PET-OMAD-S (machine-learned potential) run on Ga2Al4As3Sb3 (space group Cm, monoclinic) finished: Voigt–Reuss–Hill shear modulus = 31.02 GPa, E_VRH = 78.54 GPa, Hill-averaged Poisson ratio = 0.266, estimated Vickers hardness (empirical correlation) = 4.685 GPa, aggregate compressional wave velocity VP = 4.646 km s⁻¹, vt (polycrystal) = 2.624 km s⁻¹
PET-OMat-S (machine-learned potential) run on TiMoCo4 (space group Pmma, orthorhombic) finished: Voigt–Reuss–Hill shear modulus = 108.9 GPa, E_VRH = 274.0 GPa, Hill-averaged Poisson ratio = 0.259, aggregate compressional wave velocity VP = 6.206 km s⁻¹, vt (polycrystal) = 3.541 km s⁻¹, Debye temperature from elastic constants = 510.4 K